Calculated properties

With DFT (r2SCAN), we obtain for orthorhombic Ni5Ge [#65] a C11 of 296 GPa, a C12 of 174 GPa, a C13 of 166 GPa, a C22 of 275 GPa, a C23 of 178 GPa and a C33 of 285 GPa.

Calculations on WMo11 [Immm] with DFT (r2SCAN) yield a Fermi-level DOS projected onto W 5d orbitals (per eV per W atom) of 0.36 and a Fermi-level DOS projected onto Mo 4d orbitals (per eV per Mo atom) of 0.46.